DFT results

[r2SCAN+SOC] iron disilicide (FeSi2) (P4/mmm, no. 123), Ag substituting for Si (AgSi), site fraction 1/16 (remark: doubtful: it includes the strain energy of another functional's geometry): ΔE_sub = 1.64 eV
[N12] W2NCl8 (P-1, no. 2), Br substituting for Cl (BrCl) (site 4 of 4), site fraction 1/24 (remark: doubtful: it includes the strain energy of another functional's geometry): ΔE_sub = 0.41 eV
[DFT (PBEsol)] InGa3N2As2 (0 1 0) surface (Cm, no. 8), d_slab = 3.6 Å: EA = 3.53 eV
[DFT-LDA] Ru3GeSi2 (1 1 0) surface (P4/mmm, no. 123), d_slab = 6.2 Å: WF = 5.12 eV
[DFT (PBEsol)] Ti4AuIn3 (1 1 0) surface (P4/mmm, no. 123), d_slab = 10.4 Å: specific surface energy = 1.49 J/m²
[MS0] Tl2WCl4Br2 (0 0 1) surface (C2/m, no. 12), d_slab = 11.4 Å: WF = 4.51 eV
[r2SCAN meta-GGA] Ca4Sb2S (I-42d, no. 122), neutral Ca vacancy (VCa), 28-atom supercell, referenced to the pure elements: energy of formation = 3.32 eV
[HISS] Zr6GeBi2 (10-10) surface (P-62m, no. 189), d_slab = 13.2 Å: WF = 3.77 eV
[SevenNet-0 (machine-learned potential)] Ti4CoGe3 (I4/mcm): formation energy = -0.67 eV atom⁻¹
[MS1] SrSn2Se3 (1 1 0) surface (Pmc2_1, no. 26), d_slab = 11.3 Å: EA = 3.23 eV
[r2SCAN+rVV10] KFeCr2O8 (C2/m, no. 12), neutral Cr vacancy (VCr), supercell of 36 atoms (remark: not the ground state): net magnetic moment of the simulation cell (spin only) = 15 μ_B, maximum atom-resolved spin moment = 3.976 μ_B
[DFT (PBEsol)] CsNaCuP (P2_1/m, no. 11), Se substituting for P (SeP), site fraction 1/8 (remark: doubtful): ΔE_sub = -0.51 eV
[DFT-LDA] LaCrAs2, (11-20) film, about 8 Å thick (on the ordered crystal's own axes), with Y for the outermost La: electronic DOS in a window of about ±0.2 eV centered on the Fermi energy = 0.563 states/eV per atom, spin polarisation of the electronic states near the Fermi level = 3.79 %, maximum atom-resolved spin moment = 3.960 μ_B
[MACE-MPA-0 (machine-learned potential)] TiAg3Zn12 (P4/mmm, no. 123), neutral Ag vacancy (VAg) (site 2 of 2), 32-atom supercell, referenced to the pure elements: energy of formation = 0.55 eV
[HSE06 hybrid DFT] FePt2 (10-10) surface (P-62m, no. 189), d_slab = 12.7 Å: magnetization M = 1.41 μB/atom
[HSE06 hybrid DFT] AgSbS2 (Pnma), (100) surface, 15.4 Å film: EA = 4.55 eV